Computed values

When ordered Sc0.5Al0.5N (P-6m2, No. 187) is calculated with RPBE, the conduction-band effective mass is 0.25 mₑ.
We ran DFT (LDA) on BrHg (I4/mmm, No. 139) (shear strain of +2.25% between the [110] and [001] directions) and found that its hole effective mass mh* harmonically averaged over directions is 0.662 mₑ.
We ran DFT-PBEsol on a sheet of FeTe and found that its max. atomic spin moment ms is 1.847 μ_B.
We ran DFT-r2SCAN on B20 CoSi (P2_13, No. 198) and found that its V/N is 10.5 Å3/atom.
We ran DFT-PBEsol on a sheet of SnSb2Te4 (+6% uniaxial strain in its plane, at right angles to a shortest lattice vector) and found that its average nearest-neighbor distance ⟨dNN⟩ is 3.046 Å, its distance between the outermost atomic planes is 10.76 Å, its distance from tellurium to the closest atom in its first coordination shell is 2.983 Å, its maximum first-shell Te–neighbour separation r_max is 3.185 Å and its transverse in-plane strain ε_trans is -1.233 %.
When MgSe6Zn5 (Cm, No. 8) is calculated with DFT-PBE, the V/N is 24.2 Å3/atom.
We ran PET-MAD-S 1.6 (machine-learned potential) on Ta2VC3 (Immm) (+1.2% biaxial strain in the (100) plane) and found that its V/N is 10.6 Å3/atom.
We ran DFT-HSE06 on AlNb2O8Sc (C222, No. 21) and found that its calculated smallest valence-to-conduction band gap at the same k-point is 3.136 eV.
When a nanosheet of CdPt3Se4 is calculated with HSEsol (remark: doubtful), the ionisation energy is 6.23 eV.
When In4Li5 (P-3m1, No. 164) ([11-20] axis strained by +2.4%, remaining dimensions unchanged) is calculated with DFT-r2SCAN, the density of states N(E) averaged over approximately EF ± 0.2 eV is 0.162 states/eV per atom, the elastic strain energy is 2.369 meV/atom and the stress along the uniaxial loading direction (positive for tension) is 1.997 GPa.
When FPV (Cmmm, No. 65) is calculated with PW91 (remark: not the ground state), the density of states N(E) averaged over approximately EF ± 0.2 eV is 0.668 states/eV per atom, the spin polarization ratio near the Fermi energy is 55.86 % and the max. atomic spin moment ms is 2.155 μ_B.
When TiFe3O6 (R3) is calculated with DFT-PBE, the density of states N(E) averaged over approximately EF ± 0.2 eV is 0.682 states/eV per atom, the spin polarization ratio near the Fermi energy is -66.71 % and the max. atomic spin moment ms is 3.680 μ_B.